DFT results

We ran r²SCAN shifted to the HSE06 gap on Na2CuH3 [Cmce] and found that its refractive index along the a axis at 589 nm is 2.12, its index of refraction along b at a wavelength of 589 nm is 2.02 and its index of refraction along c at a wavelength of 589 nm is 2.11.

When CsNpSe3 [Pm-3m] is calculated with r²SCAN+rVV10, the single-crystal elastic constant C11 is 115 GPa, the single-crystal elastic constant C12 is 11.0 GPa and the single-crystal elastic constant C44 is 14.6 GPa.